Simulation summary

C3 Si2 Sn3 (Fmm2)
functional: PET-OMat-S (machine-learned potential)
volume: 18.0 Å³/atom

Al3 Ca1 Cu1 Ge2 La2 (Amm2)
functional: PET-OMat-S (machine-learned potential)
volume: 22.0 Å³/atom

GeBiTe3 (R-3)
functional: PBEsol+D3(BJ)
volume: 30.9 Å³/atom

Sb2 Te5 (C2/m)
functional: rVV10
volume: 37.0 Å³/atom

Bi1 Co2 Ga1 Nb2 (I-42d)
functional: GGA-PBEsol
volume: 16.6 Å³/atom

La2BiO2 (I4/mmm), +1.6% biaxial strain in the (001) plane
functional: GGA-PBEsol
volume: 23.3 Å³/atom

Mg3ZnGe2O8 (P-3m1)
functional: rev-vdW-DF2
volume: 11.3 Å³/atom

Ge2 Ir1 Ni2 Pd1 (P4mm)
functional: HSE06 hybrid DFT
volume: 13.1 Å³/atom